Simulation summary

Within HSE06@PBE, a freestanding sheet of GeBiSbSe4 is found to have a theoretical smallest direct gap of 1.164 eV.